First-principles data

Na4CoAuO5 (Cmcm, orthorhombic)
functional: r2SCAN+U
hole effective mass along c: 3.9 m_e
a-axis hole mass m_h,a: 11 m_e
hole eff. mass (b direction): 39 m_e

ordered BiIn0.5Ga0.5O3 (P21/c, monoclinic)
functional: r2SCAN
hole eff. mass (27° from [101]): 1.4 m_e
hole eff. mass (b direction): 2.2 m_e
hole eff. mass (9° from [10−1]): 3.5 m_e

Ba3LaInW2O12 (R3m, rhombohedral)
functional: r2SCAN
hole eff. mass (ab plane): 3.7 m_e
hole effective mass along c: 3.9 m_e

RbCeBeSe3 (P21/m)
functional: r2SCAN+rVV10
hole eff. mass (b direction): 15 m_e

Na2MgP2O7 (R32, rhombohedral)
functional: r2SCAN
hole eff. mass (ab plane): 3.4 m_e
hole effective mass along c: 3.4 m_e

Ruddlesden–Popper SrPr2Al2O7
functional: r2SCAN
hole eff. mass (ab plane): 0.96 m_e

barium hexafluorogermanate (BaGeF6) (R-3, rhombohedral)
functional: r2SCAN
hole eff. mass (ab plane): 4.6 m_e
hole effective mass along c: 13 m_e

Na4Ge2S5 (P-1, triclinic)
functional: r2SCAN
m_h* (14° from b): 1.1 m_e
hole effective mass at 21° from the normal to the bc plane: 7.5 m_e
hole eff. mass (2° from ab-plane normal): 24 m_e

Na3LiTeO5 (P-1, triclinic)
functional: r2SCAN
m_h* (13° from b*): 6.7 m_e
m_h* (9° from c): 8.2 m_e
hole effective mass at 23° from the normal to the bc plane: 23 m_e

Ni2Mn3Ti(PO4)6 (P1, triclinic)
functional: r2SCAN+U
hole eff. mass (2° from ab-plane normal): 4.8 m_e
m_h* (22° from b): 35 m_e

C5H11NO (P21/c, monoclinic)
functional: r2SCAN+rVV10
hole effective mass along c: 14 m_e
hole eff. mass (b direction): 48 m_e

Cs2Na2CeO4 (C2/m)
functional: r2SCAN
hole eff. mass (23° from [101]): 4.2 m_e
hole eff. mass (b direction): 12 m_e
hole eff. mass (15° from [10−1]): 26 m_e

K4CoIr3S8 (R-3m, rhombohedral)
functional: r2SCAN
hole eff. mass (ab plane): 1.3 m_e
hole effective mass along c: 2.1 m_e

ordered Ta0.5Nb0.5IrGe (Pm, monoclinic)
functional: r2SCAN
hole effective mass m_h* normal to the (001) plane: 0.75 m_e
hole eff. mass (b direction): 0.75 m_e
a-axis hole mass m_h,a: 0.76 m_e

CaSi(PO4)2 (C2/m)
functional: r2SCAN
hole eff. mass (10° from [101]): 33 m_e
hole effective mass perpendicular to that direction: 1.2 m_e

LiLa4NiO8 (Cmmm)
functional: r2SCAN+U
hole eff. mass (b direction): 1.8 m_e
hole effective mass along c: 9.6 m_e
a-axis hole mass m_h,a: 10 m_e